Crystal	Space group	Case	Theory	κl,avg (300 K) [W m-1 K-1]	Tr(κL)/3 at 300 K with zero isotopic mass variance [W m-1 K-1]
orthorhombic AlB4N5	Imm2	(001) plane strained biaxially by +2%	PET-OMat-S+D3(BJ) (machine-learned potential)	134.3	149.3